First-principles data

O vacancy near the interface of SiO₂ on Si₃N₄, 2.7 Å from interface 1 in a-SiO₂, coordinated by 2 Si by HISS (remark: one site in one model; the same calculation in HSE06 missed its lab check) => defect level (+2/+1) above EV of a-Si₃N₄ 1.26 eV, defect level (+1/0) above EV of a-Si₃N₄ 1.83 eV, defect level (0/-1) above EV of a-Si₃N₄ 4.38 eV, defect level (-1/-2) above EV of a-Si₃N₄ 5.11 eV